Simulation summary

diamond cubic Si in Fd-3m, Ga on Si's site next to a vacancy of Si, charge 0, spin 1/2, about Cs symmetry, nucleus: Si with 4 Si at 2.36 Å, 5.91 Å from the atom with the most spin, mean of 2 alike | HSE06 hybrid DFT (remark: the isotropic part lacks core polarization) | Fermi-contact hyperfine coupling a for silicon-29: -11.1 MHz | anisotropic part b of the silicon-29 hyperfine interaction (where A∥ = a + 2b): -1.96 MHz